Q: What does ωB97X-D3(BJ) give for the encounter complex for gas-phase conversion of MoCl5 and In(CH3)3 into Mo(CH3)Cl4 and In(CH3)2Cl by ligand exchange (spin doublet)?
A: The In-Cl distance (bond that the reaction forms) is 2.85 Å and the In-Cl Mayer bond order (bond that the reaction forms) is 0.17.